Calculated properties

Formula; Case; Method; Remark; ¹²⁵Te isotropic hyperfine coupling constant A_iso [MHz]; Anisotropic ¹²⁵Te hyperfine constant b (A∥ = a + 2b) [MHz]
zinc-blende GaP; vacancy-Te pair (VP–TeP), charge +1, spin 1/2, about C1 symmetry, nucleus: Te with 4 Ga at 2.62 to 2.89 Å, part of the defect, 4.24 Å from the atom with the most spin; PBEsol on HSE06 geometries; "this charge is never the stable one; the isotropic part lacks core polarization; in a test radical the isotropic part was over 25% off the all-electron value"; -158; -15.9